Compound; Symmetry; System; Functional; Surface energy [J/m^2]
Li2CdSb(110) surface; Fm-3m, #225; 4.7 Å thick; PBEsol; 0.51